{"formula": "the gas-phase protolysis WO(OH)3Cl + H2O → WO(OH)4 + HCl", "xc": "transition-state theory with Eckart tunneling on r²SCAN-D4//ωB97X-D3(BJ)", "remark": "the same calculation in ωB97M-V missed its lab check on rates", "log10(k_∞/cm³ molecule⁻¹ s⁻¹) at 100 °C": -13.2, "log10(k_∞/cm³ molecule⁻¹ s⁻¹) at 200 °C": -13.2, "log10(k_∞/cm³ molecule⁻¹ s⁻¹) at 300 °C": -13.3, "log10(k_∞/cm³ molecule⁻¹ s⁻¹) at 400 °C": -13.3}